## OH⁻-induced splitting of Si(OH)F$_2$-OSi(OH)$_3$ (SiO$_2$ model cluster) at its Si–O bond under aqueous conditions, 3 further explicit waters, etchant at 1 mol/L, associative path
ωB97M-V/SMD//B3LYP-D4 results
remark: this method missed its lab check
effective activation Gibbs energy at 25 °C (maximum rise above the lowest preceding minimum, reactants included): 59.9 kJ mol⁻¹
log10 k (Eyring, per bond, k in s⁻¹, 25 °C, 1 M etchant): 2.3

## the aqueous oxidation of the Si-Si bond of Si(OH)3-SiH3 (a cluster model of silicon) by H2O2 with F⁻, 3 further explicit waters, etchant at 1 mol/L, its parts already together, multistep oxidation
r²SCAN-D4/SMD//B3LYP-D4 results
remark: this method missed its lab check
effective activation Gibbs energy at 25 °C (maximum rise above the lowest preceding minimum, reactants included): 48.2 kJ mol⁻¹
log10 of the reaction rate per bond in 1/s from the Eyring equation at 25 °C with the preassociated etchant complex at 1 M: 4.3

## the aqueous cleavage of the In-O bond of In(OH)2(H2O)-OIn(OH)2(H2O) (a cluster model of In2O3) by HF2⁻ with NH4⁺, 3 further explicit waters, etchant at 1 mol/L, its parts already together, an alternative to the lowest path found, a path on which the metal first binds the new group
ωB97M-V/SMD//B3LYP-D4 results
remark: this method missed its lab check; the metal has fewer neighbors than in many solids, so may react far more easily than its film; the metal may hold too few waters; ωB97M-V's barriers on metals are below measured ones; forms with a further bridge, which can be much lower, were left out
effective activation Gibbs energy at 25 °C (maximum rise above the lowest preceding minimum, reactants included): 52.8 kJ mol⁻¹

## breaking of the Si-Si bond in SiH$_2$-SiH$_2$ by HF$_2$⁻ in water (amorphous silicon modeled as the ring SiH$_2$(SiH$_2$)$_4$), 3 further explicit waters, etchant at 1 mol/L, associative path
r²SCAN-D4/SMD//B3LYP-D4 results
remark: this method missed its lab check; rough, as its top isn't a saddle
effective activation Gibbs energy at 25 °C (maximum rise above the lowest preceding minimum, reactants included): 82.9 kJ mol⁻¹
log10 k (Eyring, per bond, k in s⁻¹, 25 °C, 1 M etchant): -1.7

## oxidation of the Ge-Si bond in the SiGe cluster model GeH(GeH$_3$)$_2$-SiH$_3$ by aqueous peracetic acid, 3 further explicit waters, etchant at 1 mol/L, one-step oxidation
PBE0-D3(BJ)/SMD//B3LYP-D4 results
remark: this method missed its lab check; ωB97M-V's barriers for Ge and SiGe are far above those from measured etch rates
effective activation Gibbs energy at 25 °C (maximum rise above the lowest preceding minimum, reactants included): 96.4 kJ mol⁻¹
log10 k (Eyring, per bond, k in s⁻¹, 25 °C, 1 M etchant): -4.1

## the aqueous cleavage of the Si-O bond of C8H24O4Si4 (SMILES C[Si]1(C)O[Si](C)(C)O[Si:1](C)(C)[O:2][Si](C)(C)O1, between its mapped atoms) by OH⁻, 3 further explicit waters, etchant at 1 mol/L, associative path
r²SCAN-D4/SMD//B3LYP-D4 results
remark: this method missed its lab check
effective activation Gibbs energy at 25 °C (maximum rise above the lowest preceding minimum, reactants included): 87.3 kJ mol⁻¹
log10 k (Eyring, per bond, k in s⁻¹, 25 °C, 1 M etchant): -2.5

## aqueous Ge–N bond scission via acid hydrolysis with H$_3$O⁺ in a Ge(OH)$_3$-NH$_2$ cluster representing the oxidized surface of germanium nitride, 3 further explicit waters, etchant at 1 mol/L, associative path
PBE0-D3(BJ)/SMD//B3LYP-D4 results
remark: this method missed its lab check
effective activation Gibbs energy at 25 °C (maximum rise above the lowest preceding minimum, reactants included): 41.3 kJ mol⁻¹
log10 k (Eyring, per bond, k in s⁻¹, 25 °C, 1 M etchant): 5.6

## splitting of the Si–Si bond of the SiGe model cluster SiH(GeH$_3$)(SiH$_3$)-SiH$_3$ on reaction with the F⁻ anion under aqueous conditions, 3 further explicit waters, etchant at 1 mol/L, associative path
ωB97M-V/C-PCM//B3LYP-D4 results
remark: this method missed its lab check
effective activation Gibbs energy at 25 °C (maximum rise above the lowest preceding minimum, reactants included): 105.3 kJ mol⁻¹
log10 k (Eyring, per bond, k in s⁻¹, 25 °C, 1 M etchant): -5.7